r2SCAN+U predicts that tetragonal ZnMn$_{3}$TeO$_{10}$ [P4$_{2}$nm] has a V/N of 9.9 A^3/atom.